First-principles data

Q: What does r2SCAN meta-GGA give for CaSc5Al3 (#193)?
A: The volume scaling exponent of the magnetic moment is 0.52 and the incompressibility K is 63.5 GPa.

Task: estimate the r2SCAN meta-GGA result for ScAu2Ge (Cmcm).
Answer: ρλ along the worst axis 29.7 ×10⁻¹⁶ Ω m²

Q: What does r²SCAN+rVV10 give for SrPtSb (P63/mmc)?
A: The bare intraband plasma frequency ħω_p is 4.63 eV, the lowest of the three principal unscreened plasma energies is 1.79 eV, the lowest plasmon excitation energy is 3.29 eV, the extent of the optically clear region above the plasmon energy is 0.00 eV, the −ε_1/ε_2 at 633 nm is 0.69 and the α_s (opaque sample) is 51 %.

Task: estimate the r²SCAN+rVV10 result for Ba12FeSi3S20 (Pm).
Answer: zz component of the Fe electric-field-gradient tensor in its principal axis system 4.33 ×10²¹ V/m² and EFG asymmetry (Fe) 0.84

Q: What does r2SCAN meta-GGA give for Ca2PdGe2 (C2/m)?
A: The Fermi-level density of states is 0.35 per eV per atom.

Q: What does r2SCAN meta-GGA give for CsK5F6 (#12)?
A: The K–F nearest-neighbor distance is 2.57 angstrom and the Cs–F nearest-neighbor distance is 2.87 angstrom.

Q: What does r²SCAN shifted to the HSE06 gap give for pyrochlore-type Pd2In2O7?
A: The optical absorption edge at 10 μm⁻¹ (direct transitions only) is 3.69 eV, the optical absorption coefficient for vertical transitions at a wavelength of 589 nm is 0.00 per μm and the maximum theoretical PV efficiency for a 0.5-micrometer-thick absorber (direct absorption only) is 1.2 %.

Task: estimate the r²SCAN+rVV10 result for C18H14N4S3 (#15).
Answer: energy above the hull (EAH) 233 meV atom⁻¹, cohesion energy 5.08 eV atom⁻¹ and density ρ 1.56 g/cc

Q: What does HSE06 hybrid DFT give for ordered Cs0.5Rb2.5O (#38)?
A: The calculated band gap is 0.00 eV.

Task: estimate the r2SCAN meta-GGA result for RhPd2PtSn2 (#26).
Answer: average Bader volume of Rh 16.8 Å3, average Bader volume of Pd 16.8 Å3, average Bader volume of Pt 19.3 Å3 and average Bader volume of Sn 15.1 Å3

Q: What does r2SCAN meta-GGA give for SrMg3In4 (#123)?
A: The Fermi-level density of states is 0.33 per eV per atom.

Task: estimate the r2SCAN meta-GGA result for Cu2Au3Zn2 (C2/m).
Answer: average net Bader charge per Cu atom 0.14 e, average net Bader charge per Au atom -0.43 e and average net Bader charge per Zn atom 0.51 e